First-principles data

| Formula | Space group | Theory | Result |
|---|---|---|---|
| RePd5Sn | P4/mmm, no. 123 | DFT (PBEsol) | formation energy per atom -0.04 eV per atom |
| Bi2TaSbO8 | P2/c | r2SCAN meta-GGA | conduction-band effective mass 1.13 m_0 |